Crystal; Method; Binding energy [eV]; log10 of the threshold voltage shift in mV; log10 gate leakage (A/cm^2); log10(RTN/µV)
threefold-coordinated F in 2 nm HfO2 on 1.205 nm SiO2 with a +0.4 V dipole; VASP (HSE06 single points, Freysoldt); 0.000; -0.820; -3.26; 1.94